First-principles data

Crystal, Symmetry, System, Theory, Bader charge on F for defect charge state q = +1 [e], Bader charge on F for defect charge state q = -1 [e]
orthorhombic Sb2Se3, Pnma, "F on Se's site, on the 4c site with 3 Sb neighbours at a mean 2.87 Å", r²SCAN+rVV10, -0.77, -0.78